Q: What does r2SCAN+rVV10 give for the reaction O-H* + AlMe2(OiPr) → O-AlMe(OiPr)* + CH4 (first ligand exchange) on OH-terminated α-cristobalite SiO<sub>2</sub>(101), 4.9 single SiOH/nm² (periodic surface cell, 1.63 nm²)?
A: The R(H-C) in the transition-state geometry, new bond is 1.57 Å, the R(Al-O) in the transition-state geometry, new bond is 1.89 Å, the TS bond length of the O–H bond that is cleaved is 1.12 Å, the TS bond length of the Al–C bond that is cleaved is 2.08 Å and the lower bound on the imaginary frequency of the transition state is 810 cm⁻¹.

Task: estimate the r2SCAN+rVV10 result for the reaction O-H* + ZnEt2 → O-ZnEt* + C2H6 (first ligand exchange) on hydroxylated alpha-Al<sub>2</sub>O<sub>3</sub> (0001) surface with 15.3 bridging OH groups per square nanometre (periodic surface cell, 1.37 nm²).
Answer: R(H-C) in the transition-state geometry, new bond 1.33 Å, R(Zn-O) in the transition-state geometry, new bond 2.76 Å, TS bond length of the O–H bond that is cleaved 1.34 Å, TS bond length of the Zn–C bond that is cleaved 2.21 Å and lower bound on the imaginary frequency of the transition state 968 cm⁻¹